Compound, Functional, Remark, Result
gas-phase reaction MoF4 + SiH4 → MoHF3 + SiH3F, PBE0-D3(BJ), not checked against measurements, reaction enthalpy at 298 K -40.0 kJ/mol; reaction entropy at 298 K and 1 bar 12 J/(mol K)
the gas-phase oxidative addition Ru(CO)4 + H2 → RuH2(CO)4, ωB97M-V//ωB97X-D3(BJ), this method missed its lab check on transition metals' reaction enthalpies, reaction enthalpy at 298 K -125.7 kJ/mol; Gibbs energy of reaction at 100 °C and 1 bar -78.2 kJ/mol; Gibbs energy of reaction at 200 °C and 1 bar -65.3 kJ/mol; Gibbs energy of reaction at 300 °C and 1 bar -52.3 kJ/mol; Gibbs energy of reaction at 400 °C and 1 bar -39.2 kJ/mol